DFT results

Ca4La2Sb3O2 (space group I4/mmm, #139) by r2SCAN+rVV10 -> density of states at the Fermi energy including spin-orbit interaction 0.27 per eV per atom